First-principles data

We ran SevenNet-l3i5 (machine-learned potential) on VNiSi (Imma) (remark: without LO-TO splitting) and found that its highest optical phonon frequency at Γ is 583 1/cm.

We ran DFT-PBEsol on tetragonal Y3Ru2Au (P4/mmm, #123) (uniaxial [100] strain of +1.5%) (remark: without LO-TO splitting) and found that its highest optical phonon frequency at Γ is 215 1/cm.